Simulation summary

When CuGa3As2Te2 (C2) (temperature: 600, bands: hse06, carriers: electrons, doping: 19) is calculated with r2SCAN's bands fitted to HSE06's (with spin-orbit coupling), the band gap of the bands used, in HSE06 with spin-orbit coupling is 0.84 eV.

When PTeO5 (#62) is calculated with r2SCAN meta-GGA, the spin polarisation of the current, negative for the minority spin is 0.00 %, the lowest plasma frequency of any direction is 0.36 eV, the highest plasma frequency of any direction is 3.80 eV, the resistivity times mean free path is 48.5 10⁻¹⁶ Ω m², the resistivity times mean free path, along the best axis is 21.8 10⁻¹⁶ Ω m² and the root-mean-square Fermi velocity is 5.94 10⁵ m/s.

When Dy6Pt2O (P21/c) is calculated with r2SCAN meta-GGA (remark: 4f moments left out; the magnetic order is undecided), the net magnetic moment is 0.06 μB/atom.

When Zr3TaN2 (#129) is calculated with r2SCAN meta-GGA, the net magnetic moment is 0.00 μB/atom.

When a (001)-oriented Fe8Co2Si surface (#12) is calculated with r2SCAN meta-GGA, the surface energy is 2.32 J/m2.

When La3YO (#221) is calculated with linear response in r2SCAN, the electron-phonon coupling λ is 0.538.

When ScHfSn (#129) is calculated with r2SCAN meta-GGA, the net magnetic moment is 0.00 μB/atom.

When a (101)-oriented AgCd2AlSe4 surface (#121) is calculated with r2SCAN+rVV10, the ionization energy is 5.81 eV.

We ran HSE06 hybrid DFT on Cu3Mo2O8(OH)2 (#2) (remark: without scattering by spins) and found that its lattice thermal conductivity along a at 300 K by the Boltzmann equation in HSE06 is 1.62 W/(m K), its lattice thermal conductivity along b at 300 K by the Boltzmann equation in HSE06 is 1.60 W/(m K), its lattice thermal conductivity along c at 300 K by the Boltzmann equation in HSE06 is 1.98 W/(m K), its mean lattice thermal conductivity with one isotope of each element at 300 K by the Boltzmann equation in HSE06 is 1.70 W/(m K) and its lattice thermal conductivity in its best direction at 300 K by the Boltzmann equation in HSE06 is 2.24 W/(m K).

We ran r2SCAN meta-GGA on a (0001)-oriented Cd2MnSnO6 surface (#146) and found that its surface energy is 0.73 J/m2.

We ran r2SCAN meta-GGA on the (310) surface of Nd2Rh3Al9 (Cmcm) and found that its surface energy is 1.64 J/m2.

We ran r2SCAN meta-GGA on FeCo3Ni3 (#176) and found that its density is 9.05 g/cm³, its energy above competing phases is 30 meV/atom, its cohesive energy is 4.74 eV/atom and its states at Fermi level is 0.58 per eV per atom.

We ran r2SCAN meta-GGA on AuCrSe2 (#166) and found that its density is 7.51 g/cm³, its energy above competing phases is -7 meV/atom and its cohesive energy is 3.55 eV/atom.

When BaTa6O16 (#38) is calculated with r2SCANh, the calculated least direct gap is 4.33 eV, the calculated band gap with spin-orbit coupling is 3.56 eV, the density is 8.19 g/cm³ and the energy above competing phases is 6 meV/atom.

When C14 TiZn2 (P63/mmc) is calculated with r2SCAN, for the best-conducting or the mean polarisation (remark: above a zero of ε1 at 1.24 eV that is too damped to count), the energy of the lowest plasmon for the best-conducting or the mean polarisation is 14.45 eV.

Measurements on CoAl2O4 (Fd-3m) find a Young's modulus of 285 GPa (ceramic, 298 K, extrapolated to zero porosity). We ran r2SCAN meta-GGA on CoAl2O4 spinel and found that its shear modulus is 99 GPa and its Young's modulus is 256 GPa.

We ran anisotropic Eliashberg theory in r2SCAN on KSc3Se4 (#194) and found that its superconducting temperature by anisotropic Eliashberg theory in r2SCAN, with any correction for spin-orbit coupling is 3.8 K.

We ran r2SCAN meta-GGA on Hf2NbC (#166) and found that its largest atomic moment is 0.14 μB, its magnetisation is 0.00 T, its size of the spin polarisation at Fermi level is 0.00 % and its lead of parallel spins over the best other order is -4 meV per magnetic atom.

When a (11-20)-oriented Li2Pt surface (#191) is calculated with r2SCAN meta-GGA, the work function is 3.08 eV.

We ran r2SCAN meta-GGA on Y2Ni5Zn12 (#166) and found that its volume is 14.4 Å³/atom.

When A15 Nb3Sn (#223) is calculated with r2SCAN meta-GGA, the ratio of the second-greatest to the greatest of the three principal plasma energies is 1, the share of sunlight that a flat surface absorbs is 40 %, the transmittance of daylight through a film 10 nm thick is 19 %, the plasmonic quality −ε1/ε2 at 633 nm is 0.00, the reflectance at 633 nm is 58 % and the contrast of the reflectance between polarisations at 633 nm is 0 points.

When ordered Mg0.75Zn0.25Te (#121) is calculated with evGW0, the calculated band gap is 3.77 eV.

We ran r2SCAN+U on orthorhombic GdTiO3 and found that its calculated band gap is 1.10 eV.

We ran r2SCAN meta-GGA on Hf3SnO8 (#3) and found that its lattice thermal conductivity along a at 300 K by the Boltzmann equation in r2SCAN is 13.00 W/(m K), its lattice thermal conductivity along b at 300 K by the Boltzmann equation in r2SCAN is 8.49 W/(m K), its lattice thermal conductivity along c at 300 K by the Boltzmann equation in r2SCAN is 12.73 W/(m K), its free path beyond which half of the heat is carried at 300 K by the Boltzmann equation in r2SCAN is 58.7 nm, its mean lattice thermal conductivity with one isotope of each element at 300 K by the Boltzmann equation in r2SCAN is 11.48 W/(m K) and its share of the heat-carrying phonons' scattering that is by four-phonon collisions at 300 K by the Boltzmann equation in r2SCAN is 2.8 %.